compound & symmetry & system & functional & result \\
\hline
Sr$_2$CeWS$_6$ & P4/mmm, No. 123 & with the lattice vectors of Ba$_2$CeWS$_6$ & GGA-PBEsol & average nearest-neighbour interatomic distance 2.647 Å; average of the 12 shortest interatomic distances from the Sr site 3.530 Å \\
CoCu$_3$ & Pmmm, No. 47 & (001) in-plane biaxial strain of +3%, no out-of-plane cell relaxation & GGA-PBEsol & average nearest-neighbour interatomic distance 2.498 Å; minimum distance from Cu to its nearest neighbors 2.479 Å; longest Cu bond length in the first coordination shell 2.581 Å \\
Ba$_2$PbWO$_6$ & I4/m, No. 87 & with the lattice vectors of Ba$_2$CaWO$_6$ & GGA-PBEsol & average nearest-neighbour interatomic distance 2.088 Å; average of the 6 shortest interatomic distances from the Pb site 2.373 Å \\
SnPt$_2$S$_3$Se$_3$ & P3m1, No. 156 & uniaxial strain ∥ [11$\bar{2}$0]: +1.5%, transverse dimensions constant & r2SCAN+D3(BJ) & average nearest-neighbour interatomic distance 2.509 Å; minimum distance from Sn to its nearest neighbors 2.665 Å; longest Sn bond length in the first coordination shell 2.683 Å \\
titanium diselenide & P4$_2$/nmc, No. 137 & with the lattice vectors of ZrSe$_2$ & GGA-PBEsol & average nearest-neighbour interatomic distance 2.610 Å; average of the 8 shortest interatomic distances from the Ti site 2.849 Å \\
zinc tin arsenide & I$\bar{4}$2d, No. 122 & with the lattice vectors of ZnGeAs$_2$ & GGA-PBEsol & average nearest-neighbour interatomic distance 2.399 Å; average of the 4 shortest interatomic distances from the Sn site 2.540 Å \\
rutile-type tantalum dioxide & - & +2.25% [001]/[100] shear strain & GGA-PBEsol & average nearest-neighbour interatomic distance 2.008 Å; minimum distance from O to its nearest neighbors 2.008 Å; longest O bond length in the first coordination shell 2.072 Å \\
In$_4$Ga$_2$As$_3$Sb$_3$ & Amm2, No. 38 & +6.75% [100]/[010] shear strain & GGA-PBEsol & average nearest-neighbour interatomic distance 2.740 Å; minimum distance from Ga to its nearest neighbors 2.598 Å; longest Ga bond length in the first coordination shell 2.934 Å \\
α-yttrium & - & uniaxial strain ∥ [11$\bar{2}$0]: +1.5%, transverse dimensions constant & r2SCAN meta-GGA & average nearest-neighbour interatomic distance 3.566 Å; minimum distance from Y to its nearest neighbors 3.566 Å; longest Y bond length in the first coordination shell 3.740 Å \\
Fe2CoNi & P4/mmm & +2% biaxial strain in the (001) plane, other dimensions held & GGA-PBEsol & average nearest-neighbour interatomic distance 2.460 Å; minimum distance from Co to its nearest neighbors 2.459 Å; longest Co bond length in the first coordination shell 2.927 Å \\
La2ScInO6 & Fm-3m & on the lattice of La2ScTiO6 & GGA-PBEsol & average nearest-neighbour interatomic distance 2.130 Å; average of the 6 shortest interatomic distances from the In site 2.014 Å \\
AgNi$_4$In & P$\bar{6}$m2, No. 187 & with the lattice vectors of AgCu$_4$In & GGA-PBEsol & average nearest-neighbour interatomic distance 2.509 Å; average first-shell bond length around the Ni site 2.744 Å \\